Compound & Space group & System & Functional & Remark & Result \\
\hline
HfPt3S8 & P-3m1 & +3% biaxial strain in the (0001) plane, other dimensions held & rVV10 & - & ΔE vs. the undeformed cell 23.34 meV atom⁻¹; half-trace of the in-plane stress tensor (compression negative) 5.839 GPa \\
Ba2SnPbO6 & C2/m & -2% uniaxial strain along [100] & MACE-MPA-0 (machine-learned potential) & - & ΔE vs. the undeformed cell 3.205 meV atom⁻¹; tension-positive uniaxial stress -3.322 GPa \\
MgO6V2 & C2/m & under biaxial strain of -0.8% in the (010) plane & PBEsol & - & ΔE vs. the undeformed cell 0.550 meV atom⁻¹; half-trace of the in-plane stress tensor (compression negative) -0.804 GPa \\
AgAsSc2Se2 & I-4m2 & ε_[100] = +2%, uniaxial & r2SCAN & - & ΔE vs. the undeformed cell 0.988 meV atom⁻¹; tension-positive uniaxial stress 0.565 GPa \\
Si & Ia-3 & -0.8% biaxial strain in the (001) plane & PBEsol & - & ΔE vs. the undeformed cell 1.308 meV atom⁻¹; half-trace of the in-plane stress tensor (compression negative) -1.493 GPa \\
BiO2Y2 & I4/mmm & ε_[100] = +3%, uniaxial & PET-OMat-S (machine-learned potential) & - & ΔE vs. the undeformed cell 5.653 meV atom⁻¹; tension-positive uniaxial stress 2.979 GPa \\
MgO3Si post-perovskite & Cmcm & strained +2.25% in shear between [010] and [100] & PBEsol+D3(BJ) & - & ΔE vs. the undeformed cell 1.419 meV atom⁻¹; tangential stress 2.544 GPa \\
NbRh & P4/mmm & strained +2.4% in shear between [100] and [001] & CHGNet 0.3.0 (machine-learned potential) & - & ΔE vs. the undeformed cell 1.257 meV atom⁻¹; tangential stress 1.098 GPa \\
cubic AlAs & - & under biaxial strain of +2% in the (111) plane & PBEsol & - & ΔE vs. the undeformed cell 8.599 meV atom⁻¹; half-trace of the in-plane stress tensor (compression negative) 2.966 GPa \\
ordered In0.25Ga0.75P0.75Sb0.25 & P3m1 & under biaxial strain of +1.6% in the (11-20) plane & PBEsol & - & ΔE vs. the undeformed cell 5.004 meV atom⁻¹; half-trace of the in-plane stress tensor (compression negative) 2.167 GPa \\
Cs2H4Mg & I4/mmm & ε_[100] = -1.6%, uniaxial & r2SCAN & - & ΔE vs. the undeformed cell 0.508 meV atom⁻¹; tension-positive uniaxial stress -0.521 GPa \\
Mo2SSe2Te & R3m & +1.2% biaxial strain in the (0001) plane & rVV10 & - & ΔE vs. the undeformed cell 3.587 meV atom⁻¹; half-trace of the in-plane stress tensor (compression negative) 2.174 GPa \\
IrLiTe2 & P-3m1 & strained +6.75% in shear between [11-20] and [1-100] & LDA & - & ΔE vs. the undeformed cell 14.33 meV atom⁻¹; tangential stress 3.203 GPa \\
AlHPRb & P6_3mc & under biaxial strain of +3% in the (0001) plane & SCAN & - & ΔE vs. the undeformed cell 12.92 meV atom⁻¹; half-trace of the in-plane stress tensor (compression negative) 3.041 GPa \\
ScSbSe3 & P21/m & -1% uniaxial strain along [100] & rVV10 & - & ΔE vs. the undeformed cell 0.571 meV atom⁻¹; tension-positive uniaxial stress -0.676 GPa \\
NiAs-type MgTe & P63/mmc & +3% biaxial strain in the (11-20) plane, other dimensions held & r2SCAN & - & ΔE vs. the undeformed cell 16.29 meV atom⁻¹; half-trace of the in-plane stress tensor (compression negative) 3.081 GPa \\
LiNbO3-type MgTiO3 & R3c & -1% biaxial strain in the (10-10) plane & LDA & - & ΔE vs. the undeformed cell 2.066 meV atom⁻¹; half-trace of the in-plane stress tensor (compression negative) -3.368 GPa \\
AsRuTe & P2_1/c & strained +1.8% in shear between [100] and [010] & MACE-MPA-0 (machine-learned potential) & - & ΔE vs. the undeformed cell 2.203 meV atom⁻¹; tangential stress 1.927 GPa \\
BrClILa & Pm & strained +1.12% in shear between [100] and [010] & r2SCAN & - & ΔE vs. the undeformed cell 0.267 meV atom⁻¹; tangential stress 0.237 GPa \\
AuInNiSn & P3m1 & under biaxial strain of -0.75% in the (11-20) plane & HSE06 & doubtful & ΔE vs. the undeformed cell 1.105 meV atom⁻¹ \\
zinc-blende SiGe & F-43m & +3.6% biaxial strain in the (111) plane, other dimensions held & WC & - & ΔE vs. the undeformed cell 32.80 meV atom⁻¹; half-trace of the in-plane stress tensor (compression negative) 6.301 GPa \\
La2NiZn & Amm2 & +3% biaxial strain in the (001) plane & PET-OMat-S (machine-learned potential) & - & ΔE vs. the undeformed cell 6.914 meV atom⁻¹; half-trace of the in-plane stress tensor (compression negative) 1.469 GPa \\
Cd3ZnS3Te & P3m1 & +3% biaxial strain in the (0001) plane & Stillinger-Weber (force field) & - & ΔE vs. the undeformed cell 17.24 meV atom⁻¹; half-trace of the in-plane stress tensor (compression negative) 3.470 GPa \\
Y2ScPt6Pd3 & C2/m & +1.5% biaxial strain in the (010) plane, other dimensions held & PET-MAD-S 1.6 (machine-learned potential) & - & ΔE vs. the undeformed cell 7.615 meV atom⁻¹; half-trace of the in-plane stress tensor (compression negative) 4.690 GPa \\